near-interface Ge dangling bond (back bonds: 2 Ge, 1 O) in Al₂O₃ on Ge(001) (0.3 Å into the Ge from interface 2, the lower (001) face of Ge against Al2O3, total charge +1, reaction: Ge-H + H on an anion → bare Ge + H2) was studied in HISS + transition-state theory with a kT/h prefactor (remark: one path at one site in one model; not checked against measurements), where its log10 of the zero-point-energy-corrected forward reaction frequency in Hz (s⁻¹) at 125 °C equals -4.9 and its log10 of the zero-point-energy-corrected forward reaction frequency in Hz (s⁻¹) at 400 °C equals 2.6.

Within r2SCAN + transition-state theory with a kT/h prefactor, a near-interface Si dangling bond with three Si back-bonds at Si₂N₂O/Si(001) (1.0 Å into the Si from interface 2, total charge 0, reaction: Si-H + H2O → Si-OH + H2) (remark: one path at one site in one model; the bonds that change differ from those named; not checked against measurements) is found to have a log10 of the zero-point-energy-corrected forward reaction frequency in Hz (s⁻¹) at 125 °C of -1.3, a log10 of the zero-point-energy-corrected forward reaction frequency in Hz (s⁻¹) at 400 °C of 4.7, a common logarithm of the zero-point-corrected back-reaction rate in s⁻¹ at 125 °C of -2.2 and a common logarithm of the zero-point-corrected back-reaction rate in s⁻¹ at 400 °C of 4.2.

a regular Al-Sn bond near the interface of amorphous Al2O3 on SnO(001) (0.7 Å into the SnO from interface 1, total charge 0, reaction: Al-Sn + H2O → Al-OH + H-Sn) was studied in HISS + transition-state theory with a kT/h prefactor (remark: one path at one site in one model; an end point may not be fully relaxed; the reactants have a lower arrangement; not checked against measurements), where its log10 of the zero-point-energy-corrected forward reaction frequency in Hz (s⁻¹) at 125 °C equals -12.2 and its log10 of the zero-point-energy-corrected forward reaction frequency in Hz (s⁻¹) at 400 °C equals -1.7.

an As dangling bond (backed by two Ga) near the interface of Al2O3 on As-terminated GaAs(001) (0.7 Å into the GaAs from interface 1, the upper As-terminated (001) face of GaAs against Al2O3, total charge 0, reaction: As• + H2 → As-H + H) was studied in HISS + transition-state theory with a kT/h prefactor (remark: one path at one site in one model; a route with other bond changes is lower; the released atom ends up bonded, not free; not checked against measurements), where its log10 of the zero-point-energy-corrected forward reaction frequency in Hz (s⁻¹) at 125 °C equals 6.9 and its log10 of the zero-point-energy-corrected forward reaction frequency in Hz (s⁻¹) at 400 °C equals 9.6.